Computed values

With N12, we obtain for ordered ZnHf0.5Ti0.5N2 (P2/m, monoclinic) a CBM effective mass of 0.67 m_0.
Calculations on Ba3Mg3Sb2AsH3 (R3) with LAK yield a CBM effective mass of 0.43 m_0.
With HISS, we obtain for BeHg2Zn2Te5 (R3m, rhombohedral) a CBM effective mass of 0.10 m_0.
With rVV10, we obtain for ordered In0.5Al0.5O (Cm, monoclinic) a CBM effective mass of 0.42 m_0.
With DFT (r2SCAN), we obtain for ordered RbLaS0.5Se1.5 (P3m1, trigonal) a CBM effective mass of 0.71 m_0.
With DFT (r2SCAN), we obtain for Ba2Pb2SbSe2Br (I4/mmm, tetragonal) a CBM effective mass of 0.20 m_0.
Calculations on ordered Cs0.5K0.5NaTe (P4mm, tetragonal) with MGGAC yield a CBM effective mass of 0.30 m_0.
With DFT-PBEsol, we obtain for KCa2InBr6 (R3, rhombohedral) a CBM effective mass of 0.72 m_0.
With r²SCAN+rVV10, we obtain for Sr2HfS4 (I4/mmm, tetragonal) a CBM effective mass of 0.26 m_0.
Calculations on Ca4TeSeF4 (Cmmm, orthorhombic) with r²SCAN+D3(BJ) (remark: doubtful) yield a CBM effective mass of 1.42 m_0.
With DFT (LDA), we obtain for Ba2Y2O5 (C2/m, monoclinic) a CBM effective mass of 0.65 m_0.
Calculations on CsY2TlSe4 (P-6m2, hexagonal) with optB88-vdW yield a CBM effective mass of 0.69 m_0.
Calculations on CsLiPdF6 (P312, trigonal) with DFT-PBEsol yield a CBM effective mass of 4.39 m_0.
Calculations on Ba5Au2O8 (I4/mmm, tetragonal) with AM05 yield a CBM effective mass of 0.61 m_0.
With MVS, we obtain for Tl2TiBr6 (C2/m) a CBM effective mass of 2.01 m_0.
With optPBE-vdW, we obtain for LaScIn2O6 (R-3, rhombohedral) a CBM effective mass of 0.41 m_0.
Calculations on K4H4TeS3 (P1, triclinic) with DFT-PBEsol yield a CBM effective mass of 0.36 m_0.
Calculations on BaCa2Bi2 (P-3m1, trigonal) with DFT-PBEsol yield a CBM effective mass of 0.48 m_0.
With DFT (LDA), we obtain for ordered Sc0.25Ga0.25Al0.5N (Cm, monoclinic) a CBM effective mass of 0.30 m_0.
Calculations on Li2Be2PBi (P4mm) with AK13 (remark: doubtful) yield a CBM effective mass of 0.44 m_0.
Calculations on Li2CuP (F-43m, cubic) with DFT-PBEsol yield a CBM effective mass of 0.61 m_0.
Calculations on Pb4Mg2S3Se3 (C2/m) with hybrid DFT (HSE06) (remark: doubtful) yield a CBM effective mass of 0.23 m_0.
With DFT-PBEsol, we obtain for Ge2PN3 (P2_1, monoclinic) (remark: doubtful) a CBM effective mass of 0.60 m_0.
With DFT-PBEsol, we obtain for ordered Ge0.5SiSn0.5PbC2 (P1, triclinic) (remark: doubtful) a CBM effective mass of 0.32 m_0.